DFT results

Formula; Space group; Case; Theory; Lowest optical phonon at the zone centre (negative if imaginary) [cm⁻¹]
CdHg4S5; I-4m2, No. 119; -; MACE-MPA-0 (machine-learned potential); 23.27
B2 cobalt monoaluminide; Pm-3m, No. 221; +1% (110) biaxial strain; EAM (force field); 344.5
GaInSe2; P-6m2, No. 187; -; PBE+D3(BJ); 23.97
SnTa2Zn; Pmmm, No. 47; +0.8% (001) biaxial strain; PBE; -53.39
matlockite-type ClFSr; -; -; r2SCAN; 108.2
VFe2Al; Fm-3m; +2% biaxial strain in the (110) plane, other dimensions held; SevenNet-l3i5 (machine-learned potential); 191.8
trigonal Te; P3221; -2.25% biaxial strain in the (0001) plane; rVV10; 77.00
SiSn; P63mc, No. 186; +0.5% (0001) biaxial strain; GFN1-xTB (tight binding); 25.38
BrClF2Pb2; P4mm, No. 99; -; PET-MAD-S 1.6 (machine-learned potential); 35.59
Zn3CS; P3m1; -; MACE-MPA-0 (machine-learned potential); -45.96
GeHf2O8Si; Cmmm, No. 65; -; MACE-MPA-0 (machine-learned potential); 54.72
InGaAsBi; R3m; -; PET-OMAD-S (machine-learned potential); 32.79
N2SZr2; P-3m1, No. 164; -; PBE; 152.7
Mg2CdPAs; P3m1; on the lattice of Mg2ZnPAs; PBE; 119.8
1T-platinum ditelluride; -; -; rev-vdW-DF2; 106.8
WMoSe4; P-6m2; +1.6% biaxial strain in the (0001) plane, other dimensions held; PBE+D3(BJ); 26.05
silicon(IV) oxide; Imma, No. 74; +0.8% (100) biaxial strain; PBE; -48.98
LaTiSO6; P312; -; MACE-MPA-0 (machine-learned potential); 116.0
CdI2-type hafnium(IV) sulfide; -; -1% (0001) biaxial strain; LDA; 155.8
GaLaPb; P63/mmc, No. 194; -; MACE-MPA-0 (machine-learned potential); -67.06
AlAsInSb; Pmm2, No. 25; +0.75% (100) biaxial strain; SevenNet-0+D3(BJ) (machine-learned potential); 68.40
tantalum disulphide; -; two-dimensional crystal, biaxially strained in plane by +2%; PBE; 207.8
Li2MnS4Sn; I-42m, No. 121; -; MACE-MPA-0 (machine-learned potential); 100.4
AgSrLaTeO6; F-43m; -; PBE; -248.2